First-principles data

r2SCAN+U+rVV10 gives HfFeCl6 (#15) a mean Bader basin volume V_Bader of Fe of 10.8 Å^3, a mean Bader basin volume V_Bader of Hf of 11.4 Å^3 and a mean Bader basin volume V_Bader of Cl of 29.3 Å^3.

r2SCAN+U+rVV10 predicts that Cu3Se2O6Cl2 (#12) has a mean Bader basin volume V_Bader of Cu of 10.5 Å^3, a mean Bader basin volume V_Bader of Se of 15.5 Å^3, a mean Bader basin volume V_Bader of Cl of 28.5 Å^3 and a mean Bader basin volume V_Bader of O of 12.5 Å^3.